First-principles data

α-alumina (space group R-3c), Cl_O–V_Al center, charge-state-specific ground-state geometry
functional: r²SCAN
remark: not checked against measurements
P_min (q = -2, EF at VBM), lowest principal value of the elastic dipole tensor Pij (P > 0 for expansion): 8.2 eV
P2 (principal elastic dipole components ordered P1 ≤ P2 ≤ P3, positive = expansive), q = -2, EF = E_VBM: 17.3 eV
largest eigenvalue of the defect force-dipole tensor at charge -2, with the Fermi level at the valence band edge (positive when the defect expands the lattice): 28.5 eV

monoclinic gallium oxide, Cl_O–Zn_Ga center, charge-state-specific ground-state geometry
functional: HSE
remark: not checked against measurements
lowest principal elastic dipole moment at charge 0 (positive sign: defect expands the lattice): 10.4 eV
P2 (q = 0), elastic dipole tensor eigenvalue with P1 ≤ P2 ≤ P3 (positive for expansion): 13.5 eV
maximum eigenvalue of the elastic dipole tensor Pij for q = 0 (positive = expansive): 14.6 eV

cuprous oxide (space group Pn-3m), Cl_O–V_Cu center, charge-state-specific ground-state geometry
functional: r²SCAN
remark: not checked against measurements
lowest principal elastic dipole moment at charge 0 (positive sign: defect expands the lattice): -0.6 eV
P2 (q = 0), elastic dipole tensor eigenvalue with P1 ≤ P2 ≤ P3 (positive for expansion): 0.0 eV
maximum eigenvalue of the elastic dipole tensor Pij for q = 0 (positive = expansive): 0.0 eV

wurtzite zinc oxide, Ag_Zn–F_O center, charge-state-specific ground-state geometry
functional: DD-r2SCAN
remark: not checked against measurements
lowest principal elastic dipole moment at charge 0 (positive sign: defect expands the lattice): 10.1 eV
P2 (q = 0), elastic dipole tensor eigenvalue with P1 ≤ P2 ≤ P3 (positive for expansion): 10.3 eV
maximum eigenvalue of the elastic dipole tensor Pij for q = 0 (positive = expansive): 10.5 eV

quartz (silica) (space group P3_221), Ge_Si–F_i center, charge-state-specific ground-state geometry
functional: r²SCAN
remark: not checked against measurements
P_min (q = -1, EF at VBM), lowest principal value of the elastic dipole tensor Pij (P > 0 for expansion): 0.5 eV
P2 (principal elastic dipole components ordered P1 ≤ P2 ≤ P3, positive = expansive), q = -1, EF = E_VBM: 5.6 eV
largest eigenvalue of the defect force-dipole tensor at charge -1, with the Fermi level at the valence band edge (positive when the defect expands the lattice): 9.4 eV

m-hafnium oxide, Ba_Hf–Li_i center, charge-state-specific ground-state geometry
functional: r²SCAN
remark: not checked against measurements
P_min (q = -1, EF at VBM), lowest principal value of the elastic dipole tensor Pij (P > 0 for expansion): 26.8 eV
P2 (principal elastic dipole components ordered P1 ≤ P2 ≤ P3, positive = expansive), q = -1, EF = E_VBM: 32.9 eV
largest eigenvalue of the defect force-dipole tensor at charge -1, with the Fermi level at the valence band edge (positive when the defect expands the lattice): 40.6 eV

hexagonal gallium nitride, S_N–V_N center, charge-state-specific ground-state geometry
functional: DD-r2SCAN
remark: not checked against measurements
P_min (q = +1, EF at VBM), lowest principal value of the elastic dipole tensor Pij (P > 0 for expansion): 9.7 eV
P2 (principal elastic dipole components ordered P1 ≤ P2 ≤ P3, positive = expansive), q = +1, EF = E_VBM: 12.2 eV
largest eigenvalue of the defect force-dipole tensor at charge +1, with the Fermi level at the valence band edge (positive when the defect expands the lattice): 20.4 eV

diamond cubic Si (space group Fd-3m), Ga on Si's site next to S on Si's site, in its lowest form at each charge
functional: HSE
P_min (q = +1, EF at VBM), lowest principal value of the elastic dipole tensor Pij (P > 0 for expansion): 1.5 eV
P2 (principal elastic dipole components ordered P1 ≤ P2 ≤ P3, positive = expansive), q = +1, EF = E_VBM: 1.5 eV
largest eigenvalue of the defect force-dipole tensor at charge +1, with the Fermi level at the valence band edge (positive when the defect expands the lattice): 2.4 eV

rhombohedral lanthanum aluminate (space group R-3c), F_O–V_La center, charge-state-specific ground-state geometry
functional: HSEsol
remark: rough, as the host's stress is far from linear; the supercell may bias an open shell's anisotropy; not checked against measurements
P_min (q = -1, EF at VBM), lowest principal value of the elastic dipole tensor Pij (P > 0 for expansion): -3.9 eV
P2 (principal elastic dipole components ordered P1 ≤ P2 ≤ P3, positive = expansive), q = -1, EF = E_VBM: -0.1 eV
largest eigenvalue of the defect force-dipole tensor at charge -1, with the Fermi level at the valence band edge (positive when the defect expands the lattice): 2.9 eV

monoclinic zirconia (space group P2_1/c), Cl_O–Ta_Zr center, charge-state-specific ground-state geometry
functional: HSE
remark: the supercell may bias an open shell's anisotropy; not checked against measurements
P_min (q = +1, EF at VBM), lowest principal value of the elastic dipole tensor Pij (P > 0 for expansion): -2.9 eV
P2 (principal elastic dipole components ordered P1 ≤ P2 ≤ P3, positive = expansive), q = +1, EF = E_VBM: 2.0 eV
largest eigenvalue of the defect force-dipole tensor at charge +1, with the Fermi level at the valence band edge (positive when the defect expands the lattice): 18.0 eV

wurtzite aluminum nitride, Hf_Al–Zr_Al center, charge-state-specific ground-state geometry
functional: HSE
remark: not checked against measurements
P_min (q = -1, EF at VBM), lowest principal value of the elastic dipole tensor Pij (P > 0 for expansion): 7.2 eV
P2 (principal elastic dipole components ordered P1 ≤ P2 ≤ P3, positive = expansive), q = -1, EF = E_VBM: 32.9 eV
largest eigenvalue of the defect force-dipole tensor at charge -1, with the Fermi level at the valence band edge (positive when the defect expands the lattice): 36.8 eV

zinc-blende ZnTe, V_Te–V_Te center, charge-state-specific ground-state geometry
functional: r²SCAN
remark: not checked against measurements
lowest principal elastic dipole moment at charge 0 (positive sign: defect expands the lattice): -11.5 eV
P2 (q = 0), elastic dipole tensor eigenvalue with P1 ≤ P2 ≤ P3 (positive for expansion): -7.6 eV
maximum eigenvalue of the elastic dipole tensor Pij for q = 0 (positive = expansive): -3.7 eV